DFT results

Within optB88-vdW//rev-vdW-DF2, the reaction Mo(Cp)* + H* → Mo* + CpH* on Mo(110) (remark: the same calculation in rev-vdW-DF2 missed its lab check; the saddle is only one stage's, and another may be higher; the barrier may be far too high, as the path may not begin at the reactant's lowest pose; DFT didn't follow the whole path) is found to have an activation barrier with respect to the separately adsorbed reactants of 0.83 eV. Within rev-vdW-DF2, protonation of adsorbed acac by H<sub>2</sub>O* to form Hacac* and OH* on Ru(10-15) (Hacac: acetylacetone (enol), acac: acetylacetonate) (remark: this method missed its lab check) is found to have an activation barrier with respect to the separately adsorbed reactants of 0.47 eV. the reaction Rh(cod)* + O* → Rh* + cyclo[CH(O)CH2CH2CHCHCH2CH2CH]* on Rh(111) (cod: 1,5-cyclooctadiene) was studied in optB88-vdW//rev-vdW-DF2 (remark: the same calculation in rev-vdW-DF2 missed its lab check; a much lower path may exist; only an estimate, as no saddle converged), where its activation barrier with respect to the separately adsorbed reactants equals 2.49 eV.